Simulation summary

- PtPd [C2/m]: PBE minimum atomic pair distance r$_{min}$ 2.771 Å
- FeNi$_{4}$ [C2/m]: PBE minimum atomic pair distance r$_{min}$ 2.489 Å